DFT results

Crystal	System	Method	Remark	Thermochemical threshold energy at 0 K [eV]
the gas-phase dissociative ionization e⁻ + BCl(OH) → B(OH) + Cl⁺ + 2 e⁻	-	PBE0-D3(BJ)//ωB97X-D3(BJ)	not checked against measurements	16.38
gas-phase ion-pair formation e⁻ + BCl3(NCMe) → BCl2(NCMe)⁺ + Cl⁻ + e⁻	NCMe: acetonitrile	ωB97M-V//ωB97X-D3(BJ)	not checked against measurements	6.41
reaction SiClBr$_{2}$I(g) + e⁻ → SiClBr$_{2}$⁻(g) + I(g)	-	r²SCAN-D4//ωB97X-D3(BJ)	not checked against measurements	0.03
gas-phase dissociative ionization e⁻ + TaCl(OMe) → Ta(OMe) + Cl⁺ + 2 e⁻	-	CCSD(T)//ωB97X-D3(BJ)	not checked against measurements; a ground state's spin is unsure; spin-contaminated	18.20
gas-phase dissociative electron attachment e⁻ + Zr(NH2)(NMe2)2 → Zr(NMe2)2 + NH2⁻	-	r²SCAN-D4//ωB97X-D3(BJ)	not checked against measurements; a ground state's spin is unsure	3.78
the gas-phase dissociative ionization e⁻ + MoCl(PMe3) → Mo(PMe3) + Cl⁺ + 2 e⁻	-	B2GP-PLYP-D3(BJ)//ωB97X-D3(BJ)	not checked against measurements; a ground state's spin is unsure	17.98
dissociative ionization of gaseous CuCl(NH$_{3}$) to CuCl⁺ + NH$_{3}$ + 2e⁻ by electron impact	-	B2GP-PLYP-D3(BJ)//ωB97X-D3(BJ)	not checked against measurements	11.98
gas-phase dissociative ionization e⁻ + BCl2(dmp) → BCl2 + dmp⁺ (rearranged) + 2 e⁻	dmp: 3-dimethylaminopropyl	PBE0-D3(BJ)//ωB97X-D3(BJ)	not checked against measurements	10.28
the gas-phase dissociative electron attachment e⁻ + MoO2EtCl → Mo(O)EtCl⁻ (rearranged) + O	-	ωB97M-V//ωB97X-D3(BJ)	not checked against measurements; unsure, as CCSD(T) disagrees	3.74
electron-induced dipolar dissociation of gaseous SiF$_{2}$(NH$_{3}$) into F⁻ and SiF(NH$_{3}$)⁺	-	r²SCAN-D4//ωB97X-D3(BJ)	not checked against measurements	9.20
reaction SiHClBr(g) + e⁻ → SiHCl⁻(g) + Br(g)	-	PBE0-D3(BJ)//ωB97X-D3(BJ)	not checked against measurements	1.58
gas-phase dissociative ionization e⁻ + BH3(NCMe) → BH2(NCMe) + H⁺ + 2 e⁻	NCMe: acetonitrile	B2GP-PLYP-D3(BJ)//ωB97X-D3(BJ)	not checked against measurements	16.75
gas-phase dissociative electron attachment e⁻ + SiMe3(NEt2) → SiMe3 + NEt2⁻	-	r²SCAN-D4//ωB97X-D3(BJ)	not checked against measurements	3.05
dissociative ionization of gaseous ZrCl$_{3}$(NH$_{2}$) to ZrCl$_{3}$⁺ + NH$_{2}$ + 2e⁻ by electron impact	-	ωB97M-V//ωB97X-D3(BJ)	not checked against measurements	12.12
the gas-phase dissociative ionization e⁻ + ZrMe2 → ZrMe⁺ + CH3 + 2 e⁻	-	CCSD(T)//ωB97X-D3(BJ)	not checked against measurements; a ground state's spin is unsure	9.12
electron-induced fragmentation of a free Mo(NH$_{2}$) molecule into a singly charged molybdenum cation, neutral NH$_{2}$ and 2 outgoing electrons	-	ωB97M-V//ωB97X-D3(BJ)	not checked against measurements; a structure keeps a stray imaginary mode	9.67
reaction Ru(O)H(g) + e⁻ → RuO⁻(g) + H(g)	-	ωB97M-V//ωB97X-D3(BJ)	not checked against measurements	1.47
gas-phase dissociative ionization e⁻ + GeH3(NHMe) → GeH2(NHMe)⁺ + H + 2 e⁻	-	PBE0-D3(BJ)//ωB97X-D3(BJ)	not checked against measurements	9.89
the gas-phase ion-pair formation e⁻ + Ta(NEtMe)2 → Ta(NEtMe)⁻ + NEtMe⁺ (rearranged) + e⁻	-	ωB97M-V//ωB97X-D3(BJ)	not checked against measurements	8.94
gas-phase dissociative electron attachment e⁻ + SnMe2I2 → SnMe2I + I⁻	-	B2GP-PLYP-D3(BJ)//ωB97X-D3(BJ)	not checked against measurements	-0.06
reaction As(SiH$_{3}$)$_{2}$(g) + e⁻ → As(SiH$_{3}$)⁻(g) + SiH$_{3}$(g)	-	ωB97M-V//ωB97X-D3(BJ)	not checked against measurements	1.12
gas-phase dissociative electron attachment e⁻ + c-C4H7F → C4H6F⁻ (SMILES F[C]1CCC1) + H	parent molecule: fluorocyclobutane	ωB97M-V//ωB97X-D3(BJ)	not checked against measurements	3.85
gas-phase dissociative ionization e⁻ + GaMeBr2 → GaMeBr⁺ + Br + 2 e⁻	-	r²SCAN-D4//ωB97X-D3(BJ)	not checked against measurements	10.74
gas-phase dissociative electron attachment e⁻ + TeMe(SMe) → Te(SMe) + CH3⁻	-	r²SCAN-D4//ωB97X-D3(BJ)	not checked against measurements	2.02
reaction (CF$_{3}$)$_{2}$CO(g) + e⁻ → CF$_{3}$C(O)CF$_{2}$⁻(g) + F(g)	parent molecule: hexafluoroacetone	CCSD(T)//ωB97X-D3(BJ)	not checked against measurements	2.37
gas-phase dissociative electron attachment e⁻ + ScCl2(OMe) → ScCl(OMe)⁻ + Cl	-	PBE0-D3(BJ)//ωB97X-D3(BJ)	not checked against measurements	4.32
gas-phase dissociative ionization e⁻ + Te(OH)(OiPr) → Te(OiPr)⁺ + OH + 2 e⁻	-	B2GP-PLYP-D3(BJ)//ωB97X-D3(BJ)	not checked against measurements	10.77
gas-phase dissociative ionization e⁻ + ZnMe2(NCMe) → ZnMe(NCMe)⁺ + CH3 + 2 e⁻	NCMe: acetonitrile	B2GP-PLYP-D3(BJ)//ωB97X-D3(BJ)	not checked against measurements	7.83
process AlH$_{2}$(NiPr$_{2}$)(g) + e⁻ → AlH(NiPr$_{2}$)(g) + H⁺(g) + 2e⁻	-	PBE0-D3(BJ)//ωB97X-D3(BJ)	not checked against measurements	17.05
gas-phase dissociative electron attachment e⁻ + SiF(OMe)2 → SiF(OMe)⁻ + OCH3	-	B2GP-PLYP-D3(BJ)//ωB97X-D3(BJ)	not checked against measurements	2.92
gas-phase dissociative electron attachment e⁻ + Ta(NtBu)Br → Ta(NtBu)⁻ + Br	-	PBE0-D3(BJ)//ωB97X-D3(BJ)	not checked against measurements; a ground state's spin is unsure	3.44
reaction Rh(NH$_{2}$)$_{3}$(g) + e⁻ → Rh(NH$_{2}$)$_{2}$⁺(g) + NH$_{2}$⁻(g) + e⁻	-	ωB97M-V//ωB97X-D3(BJ)	not checked against measurements; a ground state's spin is unsure; spin-contaminated	9.81